Calculated properties

When CuMgMnPtSe<sub>4</sub> (space group P-4m2) is calculated with DFT (r2SCAN), the magnetization M is 0.00 μ_B/atom. When PtVSbS<sub>6</sub> (space group P2/m) is calculated with r2SCAN+rVV10, the magnetization M is 0.00 μ_B/atom. We ran DFT (r2SCAN) on LiSr<sub>6</sub>Ca<sub>4</sub>Cr<sub>6</sub>O<sub>26</sub> (space group P-3) (remark: the magnetic order is undecided) and found that its magnetization M is 0.12 μ_B/atom. We ran r2SCAN+rVV10 on CoSb<sub>2</sub>Te<sub>5</sub> (space group P-3) and found that its magnetization M is 0.00 μ_B/atom. When In<sub>2</sub>IrO<sub>5</sub> (space group P-1) is calculated with DFT (r2SCAN), the magnetization M is 0.00 μ_B/atom. When ZrNbMoN<sub>5</sub> (space group C2/m) is calculated with DFT (r2SCAN), the magnetization M is 0.00 μ_B/atom. When BiGa<sub>2</sub>O<sub>5</sub> (space group P4/nmm) is calculated with r2SCAN+rVV10 (remark: the magnetic order is undecided), the magnetization M is 0.12 μ_B/atom. When PdNbO4 (space group I4/mcm) is calculated with DFT (r2SCAN), the magnetization M is 0.00 μ_B/atom. When Sc<sub>3</sub>Ni<sub>8</sub>Zn<sub>3</sub>Al<sub>2</sub> (space group Pm-3m) is calculated with DFT (r2SCAN), the magnetization M is 0.00 μ_B/atom. We ran r2SCAN+U on Nb<sub>2</sub>VO<sub>5</sub> (space group Cmcm) and found that its magnetization M is 0.62 μ_B/atom. When In<sub>2</sub>Ge (space group P-3m1) is calculated with DFT (PBEsol), the magnetization M is 0.00 μ_B/atom. When olivine-type Mg<sub>2</sub>GeS<sub>4</sub> is calculated with DFT (r2SCAN), the magnetization M is 0.00 μ_B/atom. When Cu<sub>2</sub>Fe<sub>2</sub>WS<sub>5</sub> (space group P1) is calculated with r2SCAN+rVV10, the magnetization M is 0.00 μ_B/atom. We ran DFT (r2SCAN) on PrTb<sub>2</sub>ScFe<sub>8</sub>Si<sub>4</sub>C<sub>4</sub> (space group C2/c) (remark: 4f moments left out) and found that its magnetization M is 0.00 μ_B/atom. We ran DFT (r2SCAN) on Mg8GeSi3O16 (space group Pm) and found that its magnetization M is 0.00 μ_B/atom. We ran DFT (r2SCAN) on Fe<sub>6</sub>ZnAlC<sub>2</sub> (space group R-3m) and found that its magnetization M is 0.02 μ_B/atom. When orthorhombic GeS<sub>2</sub> is calculated with r2SCAN+rVV10, the magnetization M is 0.00 μ_B/atom. When Rh<sub>2</sub>WO<sub>7</sub> (space group P2<sub>1</sub>/c) is calculated with r2SCAN+rVV10, the magnetization M is 0.00 μ_B/atom. When MoAl<sub>4</sub>C<sub>3</sub> (space group P6<sub>3</sub>/mmc) is calculated with DFT (r2SCAN), the magnetization M is 0.00 μ_B/atom. When Sr3YFeN4 (space group P-1) is calculated with DFT (r2SCAN), the magnetization M is 0.23 μ_B/atom. We ran DFT (r2SCAN) on NbMnAuSnSi (space group Pm) and found that its magnetization M is 0.00 μ_B/atom. When NaCuO<sub>2</sub> (space group R-3m) is calculated with r2SCAN+U, the magnetization M is 0.00 μ_B/atom. We ran hybrid DFT (HSE06) on Ni7Mn8O24 (space group P3) and found that its magnetization M is 0.15 μ_B/atom. When AlPS<sub>4</sub> (space group I-4) is calculated with DFT (r2SCAN), the magnetization M is 0.00 μ_B/atom.